formula; system; method; remark; thermochemical threshold at 0 K [eV]
gas-phase ion-pair formation e⁻ + CMe4 → tBu⁺ + CH3⁻ + e⁻; parent molecule: neopentane; CCSD(T)//ωB97X-D3(BJ); not checked against measurements; 10.46
the gas-phase dissociative ionization e⁻ + ScCl2(NCO) → ScCl2⁺ + NCO + 2 e⁻; -; B2GP-PLYP-D3(BJ)//ωB97X-D3(BJ); not checked against measurements; 12.53
reaction IrCl3(NH2)(g) + e⁻ → IrCl2(NH2)(g) + Cl⁻(g); -; PBE0-D3(BJ)//ωB97X-D3(BJ); not checked against measurements; -1.06
dissociative electron attachment to gas-phase BH(PH3) producing BH⁻ and PH3; -; ωB97M-V//ωB97X-D3(BJ); not checked against measurements; 0.59
the gas-phase dissociative electron attachment e⁻ + AsO2H → AsO2⁻ + H; -; PBE0-D3(BJ)//ωB97X-D3(BJ); not checked against measurements; -1.04
Br⁻ formation from gaseous CBrI by electron-induced ion-pair dissociation, leaving CI⁺; -; B2GP-PLYP-D3(BJ)//ωB97X-D3(BJ); not checked against measurements; 7.91
gas-phase dissociative electron attachment e⁻ + CoCp(NH3) → CoCp⁻ + NH3; -; r2SCAN-D4//ωB97X-D3(BJ); "not checked against measurements; a structure keeps a stray imaginary mode"; 0.48
the gas-phase dissociative ionization e⁻ + Sn(OH)(Me-amd) → Sn(Me-amd) + OH⁺ + 2 e⁻; Me-amd: N,N'-dimethylacetamidinato; ωB97M-V//ωB97X-D3(BJ); not checked against measurements; 16.91
reaction AsOF(g) + e⁻ → AsF(g) + O⁻(g); -; B2GP-PLYP-D3(BJ)//ωB97X-D3(BJ); not checked against measurements; 4.14
O⁻ formation from gaseous POBr by electron-induced ion-pair dissociation, leaving PBr⁺; -; r2SCAN-D4//ωB97X-D3(BJ); not checked against measurements; 13.97
the gas-phase ion-pair formation e⁻ + SiH3(NMe2) → SiH3⁻ + NMe2⁺ + e⁻; -; r2SCAN-D4//ωB97X-D3(BJ); "not checked against measurements; a ground state's spin is unsure; the ion is taken intact, though it has a lower isomer"; 10.78
EI fragmentation SiF(OH) + e⁻ → [OH]⁺ + SiF + 2e⁻ (gas phase); -; ωB97M-V//ωB97X-D3(BJ); not checked against measurements; 18.54
gas-phase dissociative electron attachment e⁻ + Hdmae → (CH3)2NCHCH2OH + H⁻; parent molecule: 2-dimethylaminoethanol; CCSD(T)//ωB97X-D3(BJ); not checked against measurements; 3.20
gas-phase ion-pair formation e⁻ + YMe3 → YMe2⁺ + CH3⁻ + e⁻; -; CCSD(T)//ωB97X-D3(BJ); not checked against measurements; 8.55
gas-phase dissociative ionization e⁻ + Rh(hfac)(cod) → Rh(cod)⁺ + hfac + 2 e⁻; cod: 1,5-cyclooctadiene, hfac: hexafluoroacetylacetonato; r2SCAN-D4//ωB97X-D3(BJ); not checked against measurements; 10.75
gas-phase ion-pair formation e⁻ + HfCl(OEt) → HfCl⁺ + OEt⁻ + e⁻; -; B2GP-PLYP-D3(BJ)//ωB97X-D3(BJ); "not checked against measurements; the spin-orbit correction may lower a closed shell slightly too much"; 10.89
the gas-phase ion-pair formation e⁻ + n-C5H12 → CH3CHCH2CH2CH3⁺ + H⁻ + e⁻; parent molecule: pentane; ωB97M-V//ωB97X-D3(BJ); not checked against measurements; 10.36
gas-phase dissociative ionization e⁻ + TiF4(PMe3) → TiF4⁺ + PMe3 + 2 e⁻; -; ωB97M-V//ωB97X-D3(BJ); not checked against measurements; 15.02
electron-induced ion-pair dissociation of gaseous SiH2(PH3) into PH3⁺ and SiH2⁻; -; r2SCAN-D4//ωB97X-D3(BJ); not checked against measurements; 9.55
reaction C2H5Br(g) + e⁻ → CH2BrCH2(g) + H⁻(g); parent molecule: bromoethane; PBE0-D3(BJ)//ωB97X-D3(BJ); not checked against measurements; 3.47
gas-phase dissociative electron attachment e⁻ + Si(NH2)(NMe2)3 → Si(NMe2)3 + NH2⁻; -; B2GP-PLYP-D3(BJ)//ωB97X-D3(BJ); not checked against measurements; 4.04
the gas-phase dissociative electron attachment e⁻ + AcOMe → CH3OC(O)CH2⁻ + H; parent molecule: methyl acetate; PBE0-D3(BJ)//ωB97X-D3(BJ); not checked against measurements; 2.50
gas-phase ion-pair formation e⁻ + BMeBr2 → BBr2⁺ + CH3⁻ + e⁻; -; CCSD(T)//ωB97X-D3(BJ); not checked against measurements; 11.50
gas-phase ion-pair formation e⁻ + InMe2(AsH3) → InMe(AsH3)⁺ + CH3⁻ + e⁻; -; CCSD(T)//ωB97X-D3(BJ); not checked against measurements; 8.03
dissociative ionization of gas-phase SiH2I by electron impact to give SiHI⁺ + H + 2e⁻; -; PBE0-D3(BJ)//ωB97X-D3(BJ); not checked against measurements; 11.21
gas-phase EI fragmentation pathway Co(CO)2(NO)(N2) + e⁻ → [Co(CO)(NO)(N2)]⁺ + CO + 2e⁻; -; ωB97M-V//ωB97X-D3(BJ); "not checked against measurements; far from the other functionals; spin-contaminated"; 8.19
the gas-phase dissociative electron attachment e⁻ + CoI(CO) → Co(CO)⁻ + I; -; CCSD(T)//ωB97X-D3(BJ); not checked against measurements; 2.44
gas-phase ion-pair formation e⁻ + InCl(NMe3) → In(NMe3)⁺ + Cl⁻ + e⁻; -; r2SCAN-D4//ωB97X-D3(BJ); not checked against measurements; 5.89
gas-phase EI fragmentation pathway As(SH)3 + e⁻ → [As(SH)2]⁺ + SH + 2e⁻; -; CCSD(T)//ωB97X-D3(BJ); not checked against measurements; 9.85
the gas-phase dissociative electron attachment e⁻ + c-C4H8 → C4H7⁻ (SMILES [CH]1CCC1) + H; parent molecule: cyclobutane; PBE0-D3(BJ)//ωB97X-D3(BJ); not checked against measurements; 4.28
gas-phase ion-pair formation e⁻ + SnMe3Et → SnMe2Et⁺ + CH3⁻ + e⁻; -; B2GP-PLYP-D3(BJ)//ωB97X-D3(BJ); not checked against measurements; 9.18
gas-phase dissociative electron attachment e⁻ + dmap → CH2NMe2⁻ + MeCHO; parent molecule: 1-dimethylamino-2-propoxyl radical; ωB97M-V//ωB97X-D3(BJ); not checked against measurements; 0.30